Simulation summary

Formula  Space group  Method  Result
Na$_5$TaO$_5$  C2/c  r2SCAN+rVV10  volumetric mass density 4.14 g cm⁻³; formation energy with respect to competing phases 10 meV atom⁻¹; cohesive energy E$_c$ 4.79 eV per atom
Na$_5$ReO$_6$  C2/m  HSE06  computed minimum vertical gap between the valence and conduction bands 3.74 eV
(NH$_4$)$_2$WCl$_6$  Fm$\bar{3}$m  r2SCAN+rVV10  atomic volume 14 Å³ per atom
Ba$_2$LaNbO$_6$  C2/m  HSE06  computed bandgap energy 4.6 eV